First-principles data

- AlMg₄Ca₅ (P4/mmm), (110) surface, 8.2 Å thick film: DFT-r2SCAN work function Φ 3.21 eV